PH3 adsorbed on hydroxylated monoclinic HfO2(-111), with 2.3 terminal OH, 2.3 bridging OH and 2.3 H2O per nm², coverage 0.76 per nm², intact; HSE06-D3//r²SCAN+rVV10 (remark: not checked against measurements); adsorption energy (negative if bound): -0.74 eV
TaCl5 adsorbed on dried amorphous SiO2, with strained, exposed Si and 1.4 free OH per nm², coverage 0.69 per nm², intact; RPBE-D3//r²SCAN+rVV10 (remark: the same calculation in r2SCAN+rVV10 missed its lab check; one small patch, and a learned potential made the glass; the surface is metastable, as it has a lower form; at best metastable, as a reacted form is lower in r2SCAN+rVV10; a bond of the surface opens); adsorption energy (negative if bound): -0.78 eV
CH2CCH2 adsorbed on Ru(0001); optB88-vdW//rev-vdW-DF2 (remark: the same calculation in rev-vdW-DF2 missed its lab check); adsorption energy E_ads (negative = bound): -2.42 eV; ΔE_f [CH4(g)/H2(g) reference]: 2.22 eV
RuCpEt(CO)2 adsorbed on bare RuO2(110), coverage 0.85 per nm², intact; rev-vdW-DF2 (remark: the same calculation in r2SCAN+rVV10 missed its lab check); adsorption energy (negative if bound): -1.67 eV
O2 on an initially clean (110) surface of RuAl, coverage 1.00 per nm², intact; RPBE (remark: the same calculation in r2SCAN+rVV10 missed its lab check; at best metastable, as a reacted form is lower in r2SCAN+rVV10); adsorption energy (negative if bound): -1.61 eV
SiClF3 adspecies on the Si termination of NiSi2(111); optB88-vdW//rev-vdW-DF2 (remark: the same calculation in rev-vdW-DF2 missed its lab check); adsorption energy E_ads (negative = bound): -0.34 eV; formation energy w.r.t. HF(g) + SiH4(g) + HCl(g) + H2(g): -5.16 eV
Si(100)-(2×1) with one H on each dimer atom and adsorbed SO2, coverage 0.85 per nm², intact; rev-vdW-DF2//r²SCAN+rVV10 (remark: not checked against measurements; at best metastable, as a reacted form is lower in r2SCAN+rVV10); adsorption energy (negative if bound): -0.23 eV
adsorption system of CF3CH2OH on hydroxylated Al2O3(0001) (α phase), 15.3 bridging OH nm^-2, coverage 0.73 per nm², intact; RPBE-D3//r²SCAN+rVV10 (remark: not checked against measurements); adsorption energy (negative if bound): -0.82 eV
SiH(NMe2)3 adsorbed on bare monoclinic ZrO2(-111), coverage 0.75 per nm², intact; ωB97M-V//r²SCAN+rVV10 (remark: not checked against measurements); adsorption energy (negative if bound): -2.07 eV
BuSH adsorbed on bare Cu2O(111), coverage 0.81 per nm², intact; rev-vdW-DF2//r²SCAN+rVV10 (remark: not checked against measurements); adsorption energy (negative if bound): -1.59 eV
EtOH adsorbed on β-Si3N4(0001) with 6.0 NH2 and 6.0 NH per nm², coverage 0.67 per nm², intact; RPA+rSE@PBEsol//r²SCAN+rVV10 (remark: not checked against measurements); adsorption energy (negative if bound): -0.53 eV
Ir(EtCp)(chd) adsorbed on Ir(111) precovered with 5.0 O per nm², 1.61 nm² cell, chd: 1,3-cyclohexadiene; r²SCAN+rVV10//rev-vdW-DF2 (remark: the same calculation in rev-vdW-DF2 missed its lab check on clean surfaces; an adsorbed state may be short-lived); adsorption energy E_ads (negative = bound): -1.62 eV; ΔΔE_ads vs. clean surface (positive = weaker binding): 0.09 eV
F adatom on the bare β-Mo2N(001) surface, coverage 0.69 per nm²; rev-vdW-DF2 (remark: the same calculation in r2SCAN+rVV10 missed its lab check; the surface is metastable, as it has a lower form; a bond of the surface opens); adsorption energy (negative if bound): -5.26 eV; energy of adsorption from half an isolated F2 molecule: -4.07 eV
clean amorphous InGaZnO4 with adsorbed CF4, coverage 0.86 per nm², intact; rev-vdW-DF2//r²SCAN+rVV10 (remark: not checked against measurements; one small patch, and a learned potential made the glass); adsorption energy (negative if bound): -0.30 eV
Si2Cl6 on fluorinated wurtzite ZnO(10-10) with 11.9 F/nm², coverage 0.75 per nm², intact; HSE06-D3//r²SCAN+rVV10 (remark: not checked against measurements; the surface is metastable, as it has a lower form; at best metastable, as a reacted form is lower in r2SCAN+rVV10); adsorption energy (negative if bound): -0.79 eV
HCl adsorbed on Ge(100)-(2×1), with one SH and one H on each dimer, and every SH on the same side of the row, coverage 0.78 per nm², intact; RPBE-D3//r²SCAN+rVV10 (remark: not checked against measurements); adsorption energy (negative if bound): -0.32 eV
SiH3CH2CHCH2* on NiSi(010) (Ni/Si termination, cell with b < a < c); rev-vdW-DF2 (remark: this method missed its lab check); adsorption energy E_ads (negative = bound): -2.68 eV; ΔE_form with CH4, SiH4 and H2 gases as the energy reference: 0.36 eV
PF3_ads on rhodium (111); optB88-vdW//rev-vdW-DF2 (remark: the same calculation in rev-vdW-DF2 missed its lab check); adsorption energy E_ads (negative = bound): -1.81 eV; ΔE_form with HF, PH3 and H2 gases as the energy reference: -3.35 eV
HN(CH3)2 adsorbed on Ni-terminated δ-Ni2Si(100) (axes b < a < c); rev-vdW-DF2 (remark: this method missed its lab check); adsorption energy E_ads (negative = bound): -1.52 eV; ΔE_form with CH4, NH3 and H2 gases as the energy reference: 0.37 eV
CHCNH2_ads on cobalt (0001); rev-vdW-DF2 (remark: this method missed its lab check); adsorption energy E_ads (negative = bound): -3.13 eV; ΔE_form with CH4, NH3 and H2 gases as the energy reference: 1.97 eV
C2H2 on H-terminated Si0.5Ge0.5(100)-(2×1), with one H per dimer atom, coverage 0.82 per nm², intact; HSE06-D3//r²SCAN+rVV10 (remark: not checked against measurements; one random arrangement of the alloy; at best metastable, as a reacted form is lower in r2SCAN+rVV10); adsorption energy (negative if bound): -0.21 eV
MeSO3H adsorbed on TiN(111), with a full layer of O in the places of the next N, and H on one O in three, coverage 1.08 per nm², intact; rev-vdW-DF2 (remark: not checked against measurements; an idealized termination; at best metastable, as a reacted form is lower in r2SCAN+rVV10); adsorption energy (negative if bound): -1.06 eV
trisilylamine adsorbed on hydroxylated anatase TiO2(001), with 4.7 terminal OH per nm², coverage 0.78 per nm², intact; r²SCAN+rVV10 (remark: not checked against measurements; the real surface's reconstruction is left out); adsorption energy (negative if bound): -0.75 eV
(CH3)2NNH2 adsorbed on Mo(110) precovered with 1.8 CH2CHCHCH2 per nm², 1.12 nm² cell; optB88-vdW//rev-vdW-DF2 (remark: the same calculation in rev-vdW-DF2 missed its lab check on clean surfaces); adsorption energy E_ads (negative = bound): -1.44 eV; ΔΔE_ads vs. clean surface (positive = weaker binding): 0.36 eV